{"compound": "Cu7Co2", "space_group": "P-31m", "method": "MACE-MPA-0 (machine-learned potential)", "elastic stiffness coefficient c44 [GPa]": 47.84, "polycrystalline Poisson's ratio ν (Hill average)": 0.319, "longitudinal wave velocity of the polycrystalline aggregate [km s⁻¹]": 4.931, "aggregate shear-wave velocity V_S [km s⁻¹]": 2.541, "θ_D^el [K]": 372.9}
{"compound": "Zn4Hg2SeTe5", "space_group": "P3m1", "method": "DFT-PBEsol", "elastic stiffness coefficient c44 [GPa]": 17.40, "polycrystalline Poisson's ratio ν (Hill average)": 0.323, "longitudinal wave velocity of the polycrystalline aggregate [km s⁻¹]": 3.352, "aggregate shear-wave velocity V_S [km s⁻¹]": 1.715, "θ_D^el [K]": 185.9}
{"compound": "BiGaSeO6", "space_group": "P312", "system": "on the lattice of BiGaTeO6", "method": "hybrid DFT (HSE06)", "elastic stiffness coefficient c44 [GPa]": 57.49, "polycrystalline Poisson's ratio ν (Hill average)": 0.289, "longitudinal wave velocity of the polycrystalline aggregate [km s⁻¹]": 5.435, "aggregate shear-wave velocity V_S [km s⁻¹]": 2.960, "θ_D^el [K]": 420.0}
{"compound": "AlIn6Sb7", "space_group": "R3", "method": "SevenNet-0+D3(BJ) (machine-learned potential)", "elastic stiffness coefficient c44 [GPa]": 10.51, "polycrystalline Poisson's ratio ν (Hill average)": 0.378, "empirically predicted hardness H_V [GPa]": 1.746, "longitudinal wave velocity of the polycrystalline aggregate [km s⁻¹]": 3.290, "aggregate shear-wave velocity V_S [km s⁻¹]": 1.458, "θ_D^el [K]": 150.9}